First-principles data

r²SCAN gives YPO4 in Pnma a high-frequency dielectric constant ε∞ (r2SCAN) of 2.64. r2SCAN+rVV10 predicts that Pt₂Se₆SnV in P1, No. 1 has a formation energy of -0.46 eV/atom. r2SCAN+U gives CoO₆Rh₃ in Pna2₁, No. 33 a net spin moment of 0.00 μ_B/atom. r²SCAN predicts that the (120) Al₇Be₆In₅N₂₄Si₆ surface in P1, No. 1 has a surface energy σ of 1.77 J/m2. HSE predicts that AsCsLi₂ in I4₁/amd, No. 141 has a computed min. direct gap of 1.25 eV. r²SCAN gives Co6B in Cmcm a maximum local moment m_max of 2.06 Bohr magnetons, a saturation magnetization of 1.71 T, a Fermi-level spin polarization magnitude of 67 % and a lowest energy among non-FM spin configurations, referenced to FM of 128 meV per magnetic atom. r²SCAN gives MoSi₃ in P4₂/mnm, No. 136 a formation energy of 0.12 eV/atom. r²SCAN predicts that Mg₂MnN₄Ru in I4̄m2, No. 119 has a V/N of 9.6 Å3/atom. r2SCAN+rVV10 gives Cl₂FO₇Te₂Y₇ in R3m, No. 160 a V/N of 18.0 Å3/atom. r2SCAN+rVV10 predicts that TaSe in C2/m has a net spin moment of 0.00 μ_B/atom. r²SCAN predicts that Al₈Cr₂Fe₂La in Fmmm, No. 69 has a V/N of 16.1 Å3/atom. r²SCAN predicts that GaMn₆Nb₆Si₄Zn in C2/m, No. 12 has a formation energy of -0.41 eV/atom. r²SCAN gives Cu₂Ge₂O₅ in Cmmm, No. 65 a mass per unit volume of 5.49 g cm⁻³, an E_hull (compound itself excluded from the hull) of 132 meV/atom and an atomisation energy per atom of 4.56 eV/atom. r²SCAN predicts that HfMnZn₂ in R3̄m, No. 166 has a net spin moment of 0.00 μ_B/atom. r2SCAN+rVV10 predicts that Sb₃Sc₂Si₅ in Cm, No. 8 has a net spin moment of 0.00 μ_B/atom. r²SCAN gives As₂Mn₂Sr in I4/mmm, No. 139 a mass per unit volume of 5.28 g cm⁻³, an E_hull (compound itself excluded from the hull) of -117 meV/atom and an atomisation energy per atom of 3.72 eV/atom.